Calculated properties

1. InAlP2 (P-4m2) with Mg on 3.12% of the In sites (3.4×10²⁰ cm⁻³), ordered alloy, periodic array of neutral dopants, at the undoped r2SCAN lattice, no spin-orbit coupling: LAK on r2SCAN geometries (remark: not checked against measurements) doping-induced valence band edge shift (aligned at the host cores) 0.030 eV, Bloch character retained by the valence band edge 97 %, Mg character of the VBM 0.3 %, host-core-aligned shift of the conduction band minimum (CBM) with doping 0.030 eV, spectral weight retained by the conduction band edge 99 %, CBM weight on Mg 0.2 %
2. F-covered monoclinic ZrO<sub>2</sub>(-111), 18.0 F atoms/nm², reaction Zr* + PMe3(g) → Zr(PMe3)* at a top Zr atom (originally bonded to 6 F; already out on the surface, 6.4 Å from its lattice site), reconstructed surface, 1.33 nm² cell: ωB97M-V//r2SCAN+rVV10 (remark: not checked against measurements; a state may be metastable; the surface has many rebuilt forms, and lower ones may exist; the surface is metastable, as it has a lower form) ΔE of ligand uptake -1.66 eV
3. Si substituting for Mo at the coincidence interface of tetragonal MoSi2(110) with β-Si3N4(0001), one antisite atom per 0.53 nm², matched at 3:1 surface cells, rotated by 29.9°, Si3N4 strained by 3.1% and 2.8%: RPBE (remark: the same calculation in r2SCAN missed its lab check; an idealized interface, with no sites tried inside the Si3N4; the two sides sheared, so it depends on the coverage; the fracture surfaces are metastable; includes a transfer of charge that parted faces wouldn't have) Rice–Wang change in the work of separation per antisite atom on the Si<sub>3</sub>N<sub>4</sub> fracture surface (negative if embrittling) -0.16 eV
4. BPSG oxide with atomic ratios B/Si = 3/14 and P/Si = 2/14 (simulation cell Si<sub>28</sub>B<sub>6</sub>P<sub>4</sub>O<sub>75</sub>), reaction P-O + HBr → P-Br + H-O of one molecule with one P-O bond, scissile P–O bond of 1.58 Å, picked for low TS and product energy, attacked P bound to 4 O, leaving O bound to 1 P and 1 Si at an angle of 137° to the bond: r2SCAN+rVV10 (remark: the glass is a bond-switching model; other bonds change too; the highest of 2 saddles; a higher saddle may lie on the way) ZPE correction to the barrier measured from the separated reactants (free gas and empty glass) 0.10 eV
5. In<sub>2</sub>O<sub>3</sub> (amorphous), In atom (bonded to 6 O at 2.11 to 2.35 Å) (the higher in coupling of 2 such), pristine structure from quench run 5: LAK on r2SCAN geometries (remark: such values missed their lab check, which had only other elements; a learned potential made the glass) ¹¹⁵In nuclear quadrupole coupling constant (C_Q) 199 MHz
6. gaseous Nb(NtBu)(NEt2), name: (tert-butylimido)(diethylamido)niobium: binary-encounter-Bethe (BEB) theory on G0W0 levels//ωB97X-D3(BJ) (remark: not checked against measurements; a ground state's spin is unsure) total electron-impact ionization cross section at 50 eV 34.7 Å², total electron-impact ionization cross section at 70 eV 36.1 Å², total electron-impact ionization cross section at 100 eV 34.7 Å², total electron-impact ionization cross section at 200 eV 27.1 Å², total electron-impact ionization cross section at 500 eV 15.7 Å², total electron-impact ionization cross section at 1000 eV 9.48 Å²
7. interstitial O near the interface in model 2 of a-SiO<sub>2</sub> on a-InGaZnO<sub>4</sub>, defect bonded to 2 In and 1 Zn at q = +2 and to 2 In and 1 Zn at q = -2, located in amorphous InGaZnO<sub>4</sub> 4.0 Å from interface 2: TASK (remark: one site in one model; shallow levels aren't counted; the defect moves or rebonds away from this site) q(E<sub>F</sub> = E<sub>VBM</sub>), a-InGaZnO<sub>4</sub> 1 e, thermodynamically stable charge state for E<sub>F</sub> at the a-InGaZnO<sub>4</sub> CBM -2 e
8. NbN(100), bare before modification, with each of 7.7 N per nm² replaced by 3 F, in-plane supercell area: 0.78 nm2: r2SCAN+rVV10 (remark: a rebuilt layer, which a real surface needn't reach; from a provisional projection; r2SCAN+rVV10's magnetism here may be an artefact; the slab may be too thin) average ICOHP of the F-Nb bonds for added F coordinated to 2 Nb -3.35 eV, mean F-Nb bond order (ICOBI) for added F bonded to 2 Nb 0.38
9. the reaction Si3H8* → SiH3SiH2* + SiH3* on Ni/Si-terminated NiSi(111) precovered with 1.9 dmap per nm², 1.54 nm² cell, dmap: 1-dimethylamino-2-propoxide: harmonic transition-state theory on optB88-vdW//rev-vdW-DF2 (remark: the same calculation in rev-vdW-DF2 missed its lab check on clean surfaces' barriers; the layer has a lower arrangement that the search missed; getting through the layer probably has a higher barrier; only an estimate, as no saddle converged) log10 of the reverse reaction rate per site in s⁻¹ at unit coverages and 300 °C -4.7, common logarithm of the reaction probability per surface collision from the gas phase at 300 °C, layer blocking not included -5.7
10. titanium nitride (TiN) (Fm-3m), F randomly substituted for N, 2.9 defects per 100 lattice sites, i.e. 6% of the N sublattice: GGA-PBEsol typical F–F nearest-neighbor distance 4.50 angstrom, typical separation of F from its nearest N neighbour 2.94 angstrom, typical separation of F from its nearest Ti neighbour 2.25 angstrom, typical N–N nearest-neighbor distance 2.96 angstrom, typical separation of N from its nearest Ti neighbour 2.09 angstrom, typical Ti–Ti nearest-neighbor distance 2.86 angstrom
11. reaction [Mn(H<sub>2</sub>O)<sub>6</sub>]³⁺ + C<sub>2</sub>H<sub>4</sub>NO<sub>2</sub>⁻ ⇌ [Mn(C<sub>2</sub>H<sub>5</sub>NO<sub>2</sub>)(OH)(H<sub>2</sub>O)<sub>4</sub>]²⁺ + H<sub>2</sub>O in aqueous solution, ligand, in any protonation state: glycinate: PBE0-D3(BJ)/SMD//B3LYP-D4 with 12 explicit outer waters (remark: the same calculation in ωB97M-V/SMD missed its lab check; the method's mean absolute error on like measurements is 3.3 log units) log10 K<sub>assoc</sub> at T = 25 °C 13.1
12. C2H5 adsorbed on Rh(100): optB88-vdW//rev-vdW-DF2 (remark: the same calculation in rev-vdW-DF2 missed its lab check) energy of formation from CH<sub>4</sub>(g) and H<sub>2</sub>(g) 0.85 eV
13. OH-terminated amorphous SiO<sub>2</sub> (4.1 OH nm⁻²), reaction O-H* + O-BF2* → (O)2BF* + HF (later ligand exchange; following O-H* + BF3 → O-BF2* + HF; the grafted B is bonded to one O and one OH of the surface), computational cell spanning 1.45 nm^2: rev-vdW-DF2//r2SCAN+rVV10 (remark: r2SCAN+rVV10 missed its lab check on barriers; one patch of a glass that a learned potential made) activation energy E<sub>a</sub> 0.96 eV, reverse activation energy relative to the adsorbed products 0.53 eV
14. metal–insulator–metal stack of o-Hf<sub>0.5</sub>Zr<sub>0.5</sub>O<sub>2</sub> with W(001) as both electrodes, Hf atom (bonded to 3 O at 2.03 to 2.10 Å, 2 W at 3.12 to 3.29 Å and 1 Hf at 3.39 Å; 2.3 Å from the defect's centre; 2.1 Å into the orthorhombic Hf0.5Zr0.5O2 from the electrode's outer plane that the polarization points towards) at an O vacancy (4.1 Å into the orthorhombic Hf0.5Zr0.5O2 from the electrode's outer plane that the polarization points towards) in a stack: PBEsol ΔSCF on r2SCAN geometries (remark: atoms' shifts narrowly missed their lab check; one small model of the interface; the frozen core made Hf's shifts 21% too large in test molecules) Hf 4f core-level shift relative to the same atom in the defect-free structure -0.34 eV, initial-state contribution to the Hf 4f core-level shift relative to the same atom without the defect -0.21 eV, final-state contribution to the Hf 4f core-level shift relative to the same atom without the defect -0.13 eV
15. adsorbate-free Au(111), Al atom (in C2H6Al; bonded to 2 C, and to 2 Au of the surface) of the adsorbed product of the step AlMe3 → AlMe2* + Me*, adsorption density 0.86 nm⁻²: PBEsol ΔSCF on r2SCAN+rVV10 geometries (remark: its lab check passed, but had no case like this; the real surface's full reconstruction is left out; its calibration, in a metal, may not carry over; the product may have lower forms) Al 2p3/2 binding energy (referenced to the Fermi level, calibrated to one measured line) 72.40 eV
16. 4H-SiC (P63mc), B on Si's site next to Mg on Si's site, 4H polytype, charge -2, C1 symmetry, local vibrational mode: the 2nd highest of 3, in a phonon gap: r²SCAN kinetic energy fraction of the mode localized on a C neighbor at 1.77 Å from the defect B 0.31, kinetic energy fraction of the mode localized on a C neighbor at 1.76 Å from the defect B 0.31, kinetic energy distribution (KED) fraction for the B atom in the defect 0.10